Calculated properties

gas-phase dissociative ionization e⁻ + As(NH2)(OtBu)2 → As(NH2)(OtBu)⁺ + OtBu + 2 e⁻ by ωB97M-V//ωB97X-D3(BJ) (remark: not checked against measurements) -> thermochemical threshold energy at 0 K 9.57 eV
gas-phase ion-pair formation e⁻ + InMe(NMe2)2 → InMe(NMe2)⁻ + NMe2⁺ (rearranged) + e⁻ by ωB97M-V//ωB97X-D3(BJ) (remark: not checked against measurements) -> thermochemical threshold energy at 0 K 6.63 eV
the gas-phase ion-pair formation e⁻ + NbCl5(NCMe) → NbCl4(NCMe)⁺ + Cl⁻ + e⁻, NCMe: acetonitrile by r²SCAN-D4//ωB97X-D3(BJ) (remark: not checked against measurements) -> thermochemical threshold energy at 0 K 6.36 eV
gas-phase dissociative electron attachment e⁻ + VO(OEt)3 → V(OEt)3⁻ + O by ωB97M-V//ωB97X-D3(BJ) (remark: not checked against measurements) -> thermochemical threshold energy at 0 K 4.94 eV
gas-phase dissociative ionization e⁻ + AlMe2(iPr-amd) → AlMe(iPr-amd)⁺ + CH3 + 2 e⁻, iPr-amd: N,N'-diisopropylacetamidinato by B2GP-PLYP-D3(BJ)//ωB97X-D3(BJ) (remark: not checked against measurements) -> thermochemical threshold energy at 0 K 8.34 eV
gas-phase ion-pair formation e⁻ + InCl2(hmds) → InCl(hmds)⁺ + Cl⁻ + e⁻, hmds: bis(trimethylsilyl)amido by r²SCAN-D4//ωB97X-D3(BJ) (remark: not checked against measurements) -> thermochemical threshold energy at 0 K 6.90 eV
gas-phase dissociative ionization e⁻ + PtHMe(cod) → PtH(cod) + CH3⁺ + 2 e⁻, cod: 1,5-cyclooctadiene by ωB97M-V//ωB97X-D3(BJ) (remark: not checked against measurements) -> thermochemical threshold energy at 0 K 12.82 eV
gas-phase dissociative electron attachment e⁻ + GaMe3(thf) → GaMe3⁻ + THF, thf: tetrahydrofuran by r²SCAN-D4//ωB97X-D3(BJ) (remark: not checked against measurements) -> thermochemical threshold energy at 0 K 0.68 eV
gas-phase dissociative electron attachment e⁻ + Si(OMe)3(dmp) → Si(OMe)2(dmp)⁻ (rearranged) + OCH3, dmp: 3-dimethylaminopropyl by ωB97M-V//ωB97X-D3(BJ) (remark: not checked against measurements) -> thermochemical threshold energy at 0 K 3.98 eV
gas-phase dissociative electron attachment e⁻ + Hf(NH2)3(NMe2) → Hf(NH2)2(NMe2) + NH2⁻ by CCSD(T)//ωB97X-D3(BJ) (remark: not checked against measurements) -> thermochemical threshold energy at 0 K 3.82 eV
the gas-phase dissociative ionization e⁻ + GeH3(OtBu) → GeH3 + OtBu⁺ (rearranged) + 2 e⁻ by CCSD(T)//ωB97X-D3(BJ) (remark: not checked against measurements) -> thermochemical threshold energy at 0 K 9.76 eV
gas-phase dissociative ionization e⁻ + Ti(MeCp)H3 → TiH3 + MeCp⁺ + 2 e⁻ by B2GP-PLYP-D3(BJ)//ωB97X-D3(BJ) (remark: not checked against measurements; a ground state's spin is unsure) -> thermochemical threshold energy at 0 K 12.05 eV
gas-phase dissociative ionization e⁻ + B(NH2)(NHtBu)2 → B(NHtBu)2⁺ + NH2 + 2 e⁻ by PBE0-D3(BJ)//ωB97X-D3(BJ) (remark: not checked against measurements) -> thermochemical threshold energy at 0 K 9.86 eV
gas-phase dissociative ionization e⁻ + Ti(OMe)3(OSiMe3) → Ti(OMe)2(OSiMe3) + OCH3⁺ (rearranged) + 2 e⁻ by r²SCAN-D4//ωB97X-D3(BJ) (remark: not checked against measurements) -> thermochemical threshold energy at 0 K 11.55 eV
the gas-phase ion-pair formation e⁻ + BMe2(SiMe3) → BMe2⁺ + SiMe3⁻ + e⁻ by PBE0-D3(BJ)//ωB97X-D3(BJ) (remark: not checked against measurements) -> thermochemical threshold energy at 0 K 8.84 eV
gas-phase dissociative electron attachment e⁻ + AsMe2(NEtMe) → AsMe2 + NEtMe⁻ by ωB97M-V//ωB97X-D3(BJ) (remark: not checked against measurements) -> thermochemical threshold energy at 0 K 1.81 eV
gas-phase dissociative ionization e⁻ + Co(CO)(NO)(PMe3) → Co(NO)(PMe3) + CO⁺ + 2 e⁻ by r²SCAN-D4//ωB97X-D3(BJ) (remark: not checked against measurements) -> thermochemical threshold energy at 0 K 16.05 eV
gas-phase dissociative electron attachment e⁻ + In(NH2)(NHtBu)2 → In(NHtBu)2 + NH2⁻ by r²SCAN-D4//ωB97X-D3(BJ) (remark: not checked against measurements) -> thermochemical threshold energy at 0 K 2.18 eV
the gas-phase dissociative electron attachment e⁻ + Nb(O)HEt2 → NbHEt2⁻ (rearranged) + O by ωB97M-V//ωB97X-D3(BJ) (remark: not checked against measurements) -> thermochemical threshold energy at 0 K 7.16 eV
gas-phase dissociative electron attachment e⁻ + GaCpMe2 → GaCpMe⁻ (rearranged) + CH3 by CCSD(T)//ωB97X-D3(BJ) (remark: not checked against measurements) -> thermochemical threshold energy at 0 K 1.46 eV
gas-phase ion-pair formation e⁻ + AsMe2(OtBu) → AsMe2⁻ + OtBu⁺ (rearranged) + e⁻ by PBE0-D3(BJ)//ωB97X-D3(BJ) (remark: not checked against measurements) -> thermochemical threshold energy at 0 K 8.31 eV
gas-phase dissociative electron attachment e⁻ + CoCp(CO)(NCMe) → CoCp(CO)⁻ + MeCN, NCMe: acetonitrile by ωB97M-V//ωB97X-D3(BJ) (remark: not checked against measurements; the double hybrid and the other functionals disagree; a ground state's spin is unsure; spin-contaminated) -> thermochemical threshold energy at 0 K -0.47 eV
gas-phase dissociative ionization e⁻ + Hf(NMe2)3(NSi2H6) → Hf(NMe2)3⁺ + NSi2H6 + 2 e⁻ by PBE0-D3(BJ)//ωB97X-D3(BJ) (remark: not checked against measurements) -> thermochemical threshold energy at 0 K 10.24 eV
gas-phase ion-pair formation e⁻ + TiEt4 → TiEt3⁺ (rearranged) + C2H5⁻ + e⁻ by ωB97M-V//ωB97X-D3(BJ) (remark: not checked against measurements) -> thermochemical threshold energy at 0 K 8.24 eV
the gas-phase dissociative ionization e⁻ + TiF2(NMe2) → TiF2 + NMe2⁺ (rearranged) + 2 e⁻ by B2GP-PLYP-D3(BJ)//ωB97X-D3(BJ) (remark: not checked against measurements) -> thermochemical threshold energy at 0 K 9.45 eV
the gas-phase ion-pair formation e⁻ + GeCl3(NMe2) → GeCl3⁻ + NMe2⁺ (rearranged) + e⁻ by r²SCAN-D4//ωB97X-D3(BJ) (remark: not checked against measurements) -> thermochemical threshold energy at 0 K 5.03 eV
gas-phase ion-pair formation e⁻ + BBr3(NHMe2) → BBr3⁻ + HNMe2⁺ + e⁻ by B2GP-PLYP-D3(BJ)//ωB97X-D3(BJ) (remark: not checked against measurements) -> thermochemical threshold energy at 0 K 8.80 eV
gas-phase ion-pair formation e⁻ + SePhCl → SePh⁺ + Cl⁻ + e⁻ by CCSD(T)//ωB97X-D3(BJ) (remark: not checked against measurements) -> thermochemical threshold energy at 0 K 7.26 eV
gas-phase ion-pair formation e⁻ + B(CH2SiMe3)Cl2 → BCl2⁻ + CH2SiMe3⁺ (rearranged) + e⁻ by CCSD(T)//ωB97X-D3(BJ) (remark: not checked against measurements) -> thermochemical threshold energy at 0 K 9.73 eV
electron-induced charge-separating dissociation of the isolated LaCl3(pyridine) complex into LaCl3⁻ and pyridine⁺, with the electron scattered, py: pyridine by ωB97M-V//ωB97X-D3(BJ) (remark: not checked against measurements) -> thermochemical threshold energy at 0 K 9.15 eV
gas-phase dissociative ionization e⁻ + TeH(hmds) → Te(hmds) + H⁺ + 2 e⁻, hmds: bis(trimethylsilyl)amido by PBE0-D3(BJ)//ωB97X-D3(BJ) (remark: not checked against measurements) -> thermochemical threshold energy at 0 K 16.12 eV
the gas-phase dissociative ionization e⁻ + VH(NHMe)3 → VH(NHMe)2 + NHMe⁺ (rearranged) + 2 e⁻ by ωB97M-V//ωB97X-D3(BJ) (remark: not checked against measurements; unsure, as CCSD(T) disagrees) -> thermochemical threshold energy at 0 K 8.94 eV